Task: estimate the B2GP-PLYP-D3(BJ)//ωB97X-D3(BJ) result for the gas-phase dissociative ionization e⁻ + AlMe2(NHMe) → AlMe(NHMe) + CH3⁺ + 2 e⁻ (remark: not checked against measurements).
Answer: thermochemical threshold energy at 0 K 13.26 eV

Q: What does LC-ωPBE-D3(BJ)/SMD//B3LYP-D4 give for acid hydrolysis of the Si–C bond in the low-k organosilicate cluster model Si(OH)F$_2$-CH$_3$ by aqueous H$_3$O⁺ (3 further explicit waters, etchant at 1 mol/L, associative path) (remark: this method missed its lab check; the change with temperature is unreliable; probably too high, as the hydronium must stay beside the bond)?
A: The log10 of the Eyring rate per bond in s⁻¹ (80 °C, 1 mol/L of etchant) is -16.6 and the log10 of the Eyring rate per bond in s⁻¹ (160 °C, 1 mol/L of etchant) is -12.9.

Q: What does HISS give for a Si dangling bond (backed by three Si, a centre of the Pb family) near the interface of Si(001)/Si$_4$O$_5$N$_2$ system (0.9 Å into the Si from interface 1, Fermi level at the VBM of Si, against H2 molecules) (remark: one site in one model; not checked against measurements)?
A: The formation energy from the H-passivated site (charge +1) is 1.03 eV, the formation energy from the H-passivated site (charge 0) is 0.97 eV and the formation energy from the H-passivated site (charge -1) is 2.39 eV.

Q: What does r2SCAN+rVV10 give for the reaction O-SiH(NMe2)2* + H → O-SiH(NMe2)* + HNMe2 (ligand's removal by a hydrogen atom; following O-H* + SiH(NMe2)3 → O-SiH(NMe2)2* + HNMe2; the grafted Si is bonded to one O of the surface) on α-cristobalite SiO$_2$(101) with 4.9 single Si-OH groups per nm² (1.63 nm² cell) (remark: the saddle covers only part of the step)?
A: The Bader charge of the reacting Si atom at the transition state is 3.13 e, the Bader charge of the reacting N atom at the transition state is -1.40 e and the Bader charge of the reacting H atom at the transition state is -0.06 e.